Calculated properties

Crystal; Symmetry; System; Theory; Remark; Result
rhombohedral perovskite LaAlO3; -; N_O–V_La complex, ground-state structure at each charge state q; DD-r2SCAN; "rough, as the host's stress is far from linear; not checked against measurements"; "relaxation volume (charge state -3, electron reservoir at the VBM) 3.0 Å3; V_rel (q = -3, E_F = CBM) 6.9 Å3"
AlN(10-10) with each topmost Al capped by one OH and each topmost N by one H; -; etch step *Al + *OH + HI(g) → *Al-I + H2O(g) (HI turning OH into H2O), supercell cross-section 0.93 nm²; rev-vdW-DF2//r2SCAN+rVV10; "not checked against measurements; a higher saddle may lie on the way; no saddle was found; the surface is metastable, as it has a lower form"; activation energy relative to the start of the reaction path 0.75 eV
Si (001) (2×1 phase, H-capped elsewhere); -; "band of the umbrella of GeH3 bonded to Ge (mixed with the umbrella of GeH3 bonded to Si; one mode per cell) at the reacting site after the step Ge2H6(g) → GeH3* + GeH3* (at the two atoms of one dimer (bare Si and bare Ge)), supercell cross-section 2.4 nm²"; r2SCAN+rVV10; the product may have lower forms; proportion of the band due to the named motion 66 %
oxidation of the Si-Si bond in the silicon cluster model SiH(SiH3)2-SiH3 by H2O2 in aqueous solution; -; 4 additional explicit water molecules, 1 M etchant, single-step oxidation, alternative to the lowest pathway found; LC-ωPBE-D3(BJ)/SMD//B3LYP-D4; this method missed its lab check; Gibbs free energy barrier at 25 °C (largest rise from the reactants or any preceding minimum) 157.7 kJ/mol
gaseous GeBr3; -; name: tribromogermyl radical; binary-encounter-Bethe (BEB) theory on G0W0 levels//ωB97X-D3(BJ); this method missed its lab check; maximum total ionisation cross section by electron impact 16.3 Å²
Si3Ge in the P-4m2 structure with 2.08% substitution of Si by V (7.5×10²⁰ cm⁻³); -; ordered alloy, charge-neutral dopants repeated periodically, Si_2Ge_2-coordinated site, cell at the pristine-host r2SCAN lattice, site symmetry mm2 (C2v), spin-orbit omitted; r²SCAN; "not checked against measurements; another form is close in energy, and other methods may prefer it"; energy of the conduction valley at 0.33 of the way from Γ to Z relative to the band edge in the undoped host 0.189 eV
low-density a-InGaZnO4 model with ρ = 5.24 g·cm⁻³; -; "In atom (neighbours O at 2.05, 2.06, 2.17 and 2.24 Å; nearest metal Zn at 3.00 Å; 4.99 Å from the defect) at an O vacancy with one H 3.9 Å away (charge 0; as H on metal; the missing O was bonded to 1 In, 2 Ga and 1 Zn; the metals nearest to the vacant site are In at 2.0 Å, Zn at 2.3 Å, Zn at 2.4 Å, In at 2.6 Å and Zn at 3.5 Å)"; LAK on r2SCAN geometries; "a learned potential made the glass; it may ionize in a larger cell; this form is never the stable one in HSE06"; "site-projected s spin magnetisation (PAW sphere) 0.008 electrons; p-projected spin density integrated over the atomic PAW sphere 0.002 electrons; l = 2 spin population in the atom's PAW augmentation sphere 0.000 electrons"
a 2-atom Ru cluster on bare GaN(10-10); -; lowest form found, unreacted with the surface; rev-vdW-DF2; "the same calculation in r2SCAN+rVV10 missed its lab check; the intact adatom is only metastable"; "binding energy per atom relative to isolated adatoms (positive = bound) 1.25 eV; reaction energy for cluster(N) → cluster(N−1) + isolated adatom, all adsorbed 2.49 eV"
HfZrO4; Pc; La on Hf's site next to Sc on Hf's site, polar orthorhombic phase, Hf and Zr in alternate (001) planes, charge -1, spin 1/2, about C1 symmetry, nucleus: Hf with 7 O at 2.05 to 2.20 Å, 3.12 Å from the atom with the most spin; r2SCAN on HSE06 geometries; "this charge is never the stable one; the isotropic part lacks core polarization"; "isotropic hyperfine coupling constant of ¹⁷⁷Hf -8.76 MHz; ¹⁷⁷Hf anisotropic hyperfine parameter b (A∥ = a + 2b) -0.28 MHz"
bixbyite In2O3; -; Te_O, μ_tot(q = +2) = 0 μB, μ_tot(q = +1) = 1 μB; HSE06; one charge is never the lowest (negative U); "generalized coordinate change ΔQ, charge states +2/+1 3.63 amu^½ Å; largest atom displacement on changing charge state, +2/+1 0.20 Å"
alpha-quartz SiO2; P3221, no. 154; S_O–Sn_Si complex, charge +3, spin 1/2, about C1 symmetry, nucleus: Si with 4 O at 1.57 to 1.75 Å, 2.95 Å from the atom with the most spin; r2SCAN on HSE06 geometries; the isotropic part lacks core polarization; "A_iso(²⁹Si) 2.63 MHz; anisotropic ²⁹Si hyperfine constant b (A∥ = a + 2b) -0.35 MHz"
the aqueous cleavage of the Si-N bond of Si(NH2)3-N(SiH3)2 (a cluster model of silicon nitride) by water (helped by H3PO4); -; 3 further explicit waters, etchant at 1 mol/L, associative path; ωB97M-V/SMD//B3LYP-D4; "this method missed its lab check; probably overstates the barrier, as another protonated group would leave first; another of the molecules may react from a side branch more easily; ωB97M-V's Si-N barriers are far below those from measured etch rates"; "Gibbs free energy barrier at 25 °C (largest rise from the reactants or any preceding minimum) 62.4 kJ/mol; log10 of the Eyring rate constant per bond (s⁻¹) at 25 °C and 1 M etchant 1.9"
elementary step CuCl* → Cu* + Cl* on the Al-terminated θ-CuAl2(001) surface pre-covered with 5.5 Cu per nm²; -; cell cross-section 1.46 nm^2; harmonic transition-state theory on optB88-vdW//rev-vdW-DF2; "the same calculation in rev-vdW-DF2 missed its lab check on clean surfaces' barriers; the layer has a lower arrangement that the search missed; the surface itself rearranges; the layer rearranges into a lower form than its reference; a lower path, on which other bonds change too, may exist"; log10 of the reactive sticking coefficient at 300 °C 0.0
m-HfO2; -; F_O–Sr_Hf complex, charge 0, spin 1/2, on the O site with 3 Hf at a mean 2.08 Å, about C1 symmetry, nucleus: Hf with 7 O at 2.03 to 2.27 Å, 3.91 Å from the atom with the most spin; r2SCAN on HSE06 geometries; this charge is never the stable one; net unpaired spin inside the atomic Voronoi polyhedron 0.006 electrons
(10-10) surface of β-Si3N4 bearing 4.5 NH2 and 4.5 NH per square nanometer; -; band of the N-H stretch of hydrogen-bonded NH bonded to Hf and Si (one mode per cell) at the reacting site after the step N-H* + HfCl4 → N-HfCl3* + HCl, supercell cross-section 1.3 nm²; rev-vdW-DF2; "such values missed their lab check in r2SCAN+rVV10; the product may have lower forms"; harmonic frequency 3285 cm^-1
glassy Ga2O3; -; hydroxyl's O at an O vacancy holding two H (charge +2); r²SCAN; "such values missed their lab check; a learned potential made the glass"; "¹⁷O NMR quadrupolar coupling magnitude abs(C_Q), averaged over 8 sites 6.08 MHz; lowest absolute value of C_Q(¹⁷O) across 8 sites 4.71 MHz; highest absolute value of C_Q(¹⁷O) across 8 sites 7.91 MHz; 1σ width of the distribution of oxygen-17 quadrupolar coupling (C_Q) magnitudes over 8 sites 1.21 MHz"
near-interfacial V_O defect with one Cl atom added, a-HfO2 on a-SiO2; -; distance from interface 1 into the amorphous HfO2: 0.3 Å; HSE06; "one site in one model; a lower structure may be missing; not checked against measurements"; "chlorine binding energy (positive when bound, relative to the free atom) for E_F at the top of the valence band of amorphous HfO2 0.22 eV; E_b(Cl) at E_F = midgap of a-HfO2 (vs. free Cl atom, E_b > 0 means bound) 3.00 eV"
bare wurtzite ZnO(10-10); -; ordered monolayer of the carboxylic acid C12H22O2 (R-COOH → RCOO* + H*, R = undec-10-enyl, H* on a surface anion), 4.47 molecules per nm², 3 per cell; r2SCAN+rVV10 on rev-vdW-DF2 geometries; "this kind of calculation missed its lab check; such changes were mostly too negative"; surface-dipole contribution to the work function change on coating (vacuum-level step, no band bending) -0.25 eV
bare Ru(0001); -; C atom (bonded to H and C, and to 3 Ru of the surface) of intact adsorbed dicobalt hexacarbonyl tert-butylacetylene, coverage 0.63 per nm²; PBEsol ΔSCF on r2SCAN+rVV10 geometries; "its lab check passed, but had no case like this; partly dissociated, with a bond stretched by over 18%"; C 1s core-level binding energy (CLBE, Fermi-level reference, aligned to one measured peak) 284.22 eV
non-crystalline In–Ga–Zn oxide with [In]:[Ga]:[Zn] = 1:4:1; -; O atom (neighbours Ga at 1.84 Å (which has 4 O), Ga at 1.89 Å (4 O), Zn at 1.96 Å (4 O)), no defects, quench #7, broadening = 1 eV, energy calibrated to expt. ZnO peak; r2SCAN with half a core hole; "such values missed their lab check; a learned potential made the glass"; "oxygen K-edge photoabsorption onset (defined by σ reaching 0.25 Mb) 532.51 eV; centroid energy of the O K-edge absorption spectrum between 528 and 548 eV 539.05 eV; location of the 1st of 3 maxima in the O K-edge absorption cross-section 536.2 eV; O K-edge XAS peak position (peak 2 of 3) 537.9 eV; energy of the 3rd of 3 absorption maxima at the oxygen K edge 539.5 eV"
the aqueous reaction H2O + Ga(OH)2(OGaCl2(H2O))(H2O) → GaCl2(OH)(H2O) + Ga(OH)3(H2O); -; undissociated molecules at 1 mol/L in pure water, no explicit solvent; r2SCAN-D4/SMD//B3LYP-D4; checked against only a few measurements; reaction free energy at 25 °C 43.2 kJ/mol
C2H5OH adsorbed on clean IrO2(110); -; non-dissociative adsorption, θ = 0.83 nm⁻²; vdW-DF2; "the thin slab distorts; at best metastable, as a reacted form is lower in r2SCAN+rVV10"; min. d(O–Ir), adsorbate O to surface Ir 2.16 Å
W on Si's site near the interface of SiO2 on Si3N4; -; 1.2 Å into the amorphous SiO2 from interface 2, at a site bonded to 1 N + 3 O; HSE06; "one site in one model; this method missed its lab check"; isotropic hyperfine coupling constant A_iso of the 183W nucleus with the most spin density, charge state +1 -34.3 MHz
C; Fd-3m; Al on C's site next to B on C's site, charge -1, spin 1/2, about C3v symmetry, nucleus: C with 4 C at 1.51 to 1.56 Å, 4.23 Å from the atom with the most spin, mean of 3 alike; r2SCAN on HSE06 geometries; in a test radical the isotropic part was over 25% off the all-electron value; "carbon-13 contact hyperfine coupling 3.67 MHz; b(¹³C) (where A∥ = a + 2b) 1.23 MHz"